Computed values

Compound, Space group, System, Theory, Energy relative to the unstrained cell [meV/atom], "Mean in-plane stress, positive in tension [GPa]"
Ti3Cu4, I4/mmm, +2.4% biaxial strain in the (001) plane, PET-OMat-S (machine-learned potential), 10.03, 4.721